DFT results

crystal, space group, functional, ε′(633 nm), "optical dielectric constant (imaginary part, 633 nm)"
RhCuIn2, P4/mmm, r2SCAN, 1.1, 9.5